Simulation summary

In2SSeTe, two-dimensional (2D) nanosheet
functional: DFT (PBE)
mean distance to the nearest neighbour: 2.740 Å
height between the outermost atoms: 6.730 Å
lattice constant a: 4.027 Å
mean distance from the In site to its 3 nearest neighbours: 2.641 Å

GeSb$_2$Se$_4$, free-standing 2D crystal
functional: DFT (PBEsol)
mean distance to the nearest neighbour: 2.754 Å
height between the outermost atoms: 10.30 Å
lattice constant a: 3.947 Å
mean distance from the Se site to its first shell of neighbours: 2.861 Å

orthorhombic Ru$_2$CoCu (Pmmm), under biaxial strain of +3% in the (001) plane, other dimensions fixed
functional: DFT (PBEsol)
remark: doubtful
mean distance to the nearest neighbour: 2.536 Å
shortest distance from Co to its first shell of neighbours: 2.566 Å
longest distance from Co to its first shell of neighbours: 2.642 Å

MgCd3SSe3 (R3m), +1.8% shear strain between [1-100] and [11-20]
functional: DFT (PBEsol)
mean distance to the nearest neighbour: 2.569 Å
shortest distance from S to its first shell of neighbours: 2.527 Å
longest distance from S to its first shell of neighbours: 2.566 Å

TiSeTe, free-standing 2D crystal, same cell size and shape as HfSeTe
functional: DFT (PBEsol)
mean distance to the nearest neighbour: 2.635 Å
height between the outermost atoms: 3.059 Å
mean distance from the Ti site to its 6 nearest neighbours: 2.680 Å

Co3Ni5Si3Ge (Pm), +2.25% shear strain between [001] and [100]
functional: DFT (PBEsol)
mean distance to the nearest neighbour: 2.304 Å
shortest distance from Ge to its first shell of neighbours: 2.326 Å
longest distance from Ge to its first shell of neighbours: 2.648 Å

CuBiOTe (P4/nmm), +1% biaxial strain in the (001) plane, other dimensions held
functional: DFT (PBE)
mean distance to the nearest neighbour: 2.532 Å
shortest distance from Bi to its first shell of neighbours: 2.385 Å
longest distance from Bi to its first shell of neighbours: 2.385 Å

tetragonal GeZr$_2$NbO$_8$ (P-4m2), same cell size and shape as HfZr$_2$NbO$_8$
functional: DFT (PBEsol)
mean distance to the nearest neighbour: 2.014 Å
mean distance from the Ge site to its 4 nearest neighbours: 2.000 Å

B1 ScN
functional: DFT (PBE)
remark: doubtful
mean distance to the nearest neighbour: 2.259 Å

HfZrTi2Se8 (Pmm2), +2% biaxial strain in the (001) plane, other dimensions held
functional: DFT (PBEsol)
mean distance to the nearest neighbour: 2.551 Å
shortest distance from Se to its first shell of neighbours: 2.457 Å
longest distance from Se to its first shell of neighbours: 2.686 Å

orthorhombic PtCo$_3$Si$_4$ (Amm2), shear strain of +3.38% between the [100] and [001] directions
functional: DFT (PBEsol)
mean distance to the nearest neighbour: 2.330 Å
shortest distance from Si to its first shell of neighbours: 2.296 Å
longest distance from Si to its first shell of neighbours: 2.840 Å

HfZrP$_2$Br$_2$, free-standing 2D crystal
functional: DFT (PBE)
mean distance to the nearest neighbour: 2.619 Å
height between the outermost atoms: 3.611 Å
lattice constant a: 3.575 Å
lattice constant b: 6.514 Å
mean distance from the P site to its 3 nearest neighbours: 2.562 Å

monoclinic PdNiTe$_4$ (P2/m), shear strain of +1.5% between the [010] and [100] directions
functional: PBE+D3(BJ)
mean distance to the nearest neighbour: 2.606 Å
shortest distance from Te to its first shell of neighbours: 2.582 Å
longest distance from Te to its first shell of neighbours: 2.699 Å

cubic PbZrO$_3$
functional: DFT (PBEsol)
remark: doubtful
mean distance to the nearest neighbour: 2.238 Å
mean distance from the Zr site to its 6 nearest neighbours: 2.067 Å

CdZn3STe3 (Pm), +2% biaxial strain in the (001) plane, other dimensions held
functional: DFT (PBE)
mean distance to the nearest neighbour: 2.592 Å
shortest distance from Te to its first shell of neighbours: 2.677 Å
longest distance from Te to its first shell of neighbours: 2.892 Å

trigonal Bi$_5$SbSe$_6$ (P3m1), shear strain of +4.5% between the [1-100] and [0001] directions
functional: PBE+D3(BJ)
mean distance to the nearest neighbour: 2.901 Å
shortest distance from Se to its first shell of neighbours: 2.800 Å
longest distance from Se to its first shell of neighbours: 3.100 Å

rhombohedral Y$_3$InN$_4$ (R-3m), uniaxial strain ∥ [0001]: -2.4%, transverse dimensions constant
functional: DFT (r2SCAN)
mean distance to the nearest neighbour: 2.392 Å
shortest distance from Y to its first shell of neighbours: 2.380 Å
longest distance from Y to its first shell of neighbours: 2.427 Å

trigonal In$_2$Ga$_2$Se$_3$Te (P3m1), under biaxial strain of -2.4% in the (0001) plane, other dimensions fixed
functional: r²SCAN+D3(BJ)
mean distance to the nearest neighbour: 2.576 Å
shortest distance from Se to its first shell of neighbours: 2.497 Å
longest distance from Se to its first shell of neighbours: 2.609 Å

rhombohedral VFeO$_3$ (R3), same cell size and shape as CrFeO$_3$
functional: DFT (PBE)
mean distance to the nearest neighbour: 1.948 Å
mean distance from the V site to its 6 nearest neighbours: 1.982 Å

tetragonal ordered Zn$_{0.5}$Cd$_{0.5}$Te (P-4m2), under biaxial strain of +3.6% in the (001) plane, other dimensions fixed
functional: DFT (LDA)
mean distance to the nearest neighbour: 2.709 Å
shortest distance from Te to its first shell of neighbours: 2.675 Å
longest distance from Te to its first shell of neighbours: 2.810 Å

trigonal ordered Hg$_{0.5}$Zn$_{0.5}$S (P3m1), under biaxial strain of +2% in the (11-20) plane, other dimensions fixed
functional: DFT (PBEsol)
mean distance to the nearest neighbour: 2.411 Å
shortest distance from Zn to its first shell of neighbours: 2.345 Å
longest distance from Zn to its first shell of neighbours: 2.426 Å

ordered NbSe$_{1.5}$Te$_{0.5}$, free-standing 2D crystal
functional: DFT (PBE)
mean distance to the nearest neighbour: 2.641 Å
height between the outermost atoms: 3.592 Å
lattice constant a: 3.526 Å
lattice constant b: 6.124 Å
mean distance from the Nb site to its 6 nearest neighbours: 2.666 Å

Li2TaNbO6 (R3), +2.4% biaxial strain in the (0001) plane, other dimensions held
functional: DFT (PBE)
mean distance to the nearest neighbour: 1.985 Å
shortest distance from Li to its first shell of neighbours: 2.217 Å
longest distance from Li to its first shell of neighbours: 2.371 Å

VS2, sheet, +1.6% biaxial strain in its plane
functional: DFT (PBEsol)
mean distance to the nearest neighbour: 2.341 Å
height between the outermost atoms: 2.912 Å
shortest distance from V to its first shell of neighbours: 2.341 Å
longest distance from V to its first shell of neighbours: 2.341 Å

tetragonal Ni$_6$CdAlC$_2$ (P4/mmm), same cell size and shape as Ni$_6$ZnAlC$_2$
functional: DFT (PBE)
mean distance to the nearest neighbour: 2.031 Å
mean distance from the Cd site to its 12 nearest neighbours: 2.750 Å

trigonal LaLuO$_3$ (P3m1), uniaxial strain ∥ [11-20]: +1.5%, transverse dimensions constant
functional: DFT (PBEsol)
mean distance to the nearest neighbour: 2.260 Å
shortest distance from La to its first shell of neighbours: 2.334 Å
longest distance from La to its first shell of neighbours: 2.629 Å

Mn3CuZn4 (Cmmm), +2.4% shear strain between [010] and [001]
functional: DFT (PBEsol)
mean distance to the nearest neighbour: 2.564 Å
shortest distance from Cu to its first shell of neighbours: 2.549 Å
longest distance from Cu to its first shell of neighbours: 2.764 Å

Hg4SSe3 (P3m1), on the lattice of Cd4SSe3
functional: DFT (r2SCAN)
mean distance to the nearest neighbour: 2.614 Å
mean distance from the Hg site to its 4 nearest neighbours: 2.630 Å

Re2S3Se, two-dimensional crystal, using the W2S3Se cell parameters
functional: DFT (PBE)
mean distance to the nearest neighbour: 2.424 Å
height between the outermost atoms: 3.399 Å
mean distance from the Re site to its 6 nearest neighbours: 2.459 Å

monoclinic In$_3$GaP$_2$As$_2$ (Cm), uniaxial strain ∥ [010]: +1%, transverse dimensions constant
functional: DFT (r2SCAN)
mean distance to the nearest neighbour: 2.492 Å
shortest distance from In to its first shell of neighbours: 2.554 Å
longest distance from In to its first shell of neighbours: 2.649 Å

PtNiGeSi (Pmn21), +2.4% biaxial strain in the (100) plane, other dimensions held
functional: DFT (PBE)
mean distance to the nearest neighbour: 2.424 Å
shortest distance from Ni to its first shell of neighbours: 2.470 Å
longest distance from Ni to its first shell of neighbours: 3.021 Å

O3-NaCrO2 (R-3m), on the lattice of NaNiO2
functional: DFT (PBEsol)
mean distance to the nearest neighbour: 2.069 Å
mean distance from the Cr site to its 6 nearest neighbours: 1.990 Å